r2SCAN+rVV10 gives monoclinic V2TiS7 [No. 11] (remark: the magnetic order is undecided) a highest magnetic moment on any atom of 1.27 μB and a magnitude of the spin polarization at the Fermi level of 97 %.
r2SCAN meta-GGA predicts that PdGa2O3 [P21] (remark: the magnetic order is undecided) has a highest magnetic moment on any atom of 0.42 μB, a volume magnetization μ_0M of 0.06 T, a magnitude of the spin polarization at the Fermi level of 49 % and an E(lowest non-FM order) − E(FM) of 0.0 meV per magnetic atom.